PBE run on orthorhombic VNbTiN3 (space group Imm2), +1.5% uniaxial deformation along [100] finished: longest Nb–neighbour distance in the first coordination sphere = 2.218 Å, average strain perpendicular to the loading direction = -0.421 %